Calculated properties

NbMoCuAl3 [P6_3mc] by revTPSS (remark: doubtful: it includes the strain energy of another functional's geometry) => energy of mixing ΔE_mix (reference states: Nb2CuAl3 and Mo2CuAl3, both in space group P63/mmc) -15.12 meV per atom